Computed values

| Formula | Space group | System | Functional | Remark | Result |
|---|---|---|---|---|---|
| ordered Cd0.5Zn0.5Te | P3m1 | Bi atom occupying a Cd lattice site, sublattice concentration 1/9 | PET-OMat-S (machine-learned potential) | - | substitution energy 1.56 eV |
| IrCoW3Mo3 | R3 | - | SCAN | doubtful: it includes the strain energy of another functional's geometry | E_f 0.03 eV per atom |
| WV2TiO10 | Pmn21 | - | r2SCAN | doubtful | average electron effective mass 1.72 m_e |
| ordered HfTe1.5S1.5 | Pm | 2D sheet, layer count 3 | LDA | doubtful | workfunction 5.10 eV |
| GaInNAs | P3m1 | - | PBE+D3(BJ) | - | density of electronic states g(E) within roughly 0.2 eV on either side of the Fermi level 0.105 states/eV per atom |
| SnMo3 | - | (0001) slab, thickness: approx. 9 Å | PBEsol | - | workfunction 4.64 eV |
| rock-salt tin monophosphide | Fm-3m | neutral P vacancy, 32-site supercell | r2SCAN | doubtful | density of electronic states g(E) within roughly 0.4 eV on either side of the Fermi level 0.361 states/eV per atom |
| ordered Al0.5Ga0.5N | P3m1 | (11-20) surface plane, t_film = 4.7 Å | PBE | - | ionization potential 5.45 eV |